Simulation summary

Pb2ScBiO6 (R-3), uniaxial [0001] strain of -0.75%
functional: PBEsol
V/N: 14 Å3/atom

TcPt3O6 (Cmmm)
functional: vdW-DF3-opt1
V/N: 11 Å3/atom

Co2NiCu2Al5 (Cm)
functional: HSEsol
calculated band-gap energy: 0.0 eV

Bi5GeS5 (C2/m)
functional: LDA
E_form: -0.2 eV/atom

B2 VRu (Pm-3m)
functional: SCAN
density of states N(E) averaged over approximately E_F ± 0.2 eV: 1.498 states/eV per atom
average Fermi velocity: 3.278 10⁵ m/s

Mg2AgO6I (R3), R3 atomic arrangement with 88% mixed pairs
functional: N12-SX
remark: doubtful: it includes the strain energy of another functional's geometry
total energy minus that of the R3 configuration in which 100% of pairs are unlike: 13.84 meV atom⁻¹

Cu7Sn3 (C2/m), +3% uniaxial strain along [001]
functional: PET-OMat-S (machine-learned potential)
elastic strain energy: 1.103 meV atom⁻¹
uniaxial stress (+ tensile, − compressive): 0.659 GPa

Mg2PbSnTe4 (P2/m)
functional: PET-OMat-S (machine-learned potential)
G_VRH: 22.21 GPa
E_VRH: 56.62 GPa
ν (Hill average): 0.275
polycrystalline longitudinal elastic wave velocity v_l: 3.442 km/s
aggregate shear-wave velocity V_S: 1.919 km/s
elastic Debye temperature θ_D: 203.7 K

Sn4SO7 (R3)
functional: BEEF-vdW
remark: doubtful: it includes the strain energy of another functional's geometry
E_form: -1.3 eV/atom

Ti2CoRuGe2 (Pmc2_1)
functional: LDA
calculated band-gap energy: 0.0 eV

Au7Co (Fm-3m)
functional: BLYP
remark: not the ground state
magnetic moment: 0.2 μ_B/atom

Mn4Pt2CuAg (C222), +2% biaxial strain in the (001) plane
functional: PET-OMat-S (machine-learned potential)
elastic strain energy: 8.090 meV atom⁻¹
⟨σ_∥⟩ (tension positive): 4.179 GPa

Ir3SiO8 (Immm)
functional: r2SCAN
E_form: -1.3 eV/atom

Sc2Rh4ZnAl (P4/mmm)
functional: r2SCAN
density of states N(E) averaged over approximately E_F ± 0.2 eV: 0.306 states/eV per atom
G_VRH: 80.41 GPa
E_VRH: 208.9 GPa
elastic stiffness constant C11: 282.2 GPa
elastic stiffness constant C12: 118.4 GPa
elastic stiffness constant C13: 119.5 GPa

VSn3S7Se (P3m1), (0001)-plane biaxial strain: -1%
functional: rVV10
lattice strain perpendicular to the (0001) planes: 1.024 %

Mo2VReS8 (Imm2)
functional: r2SCAN+D3(BJ)
E_form: -1.0 eV/atom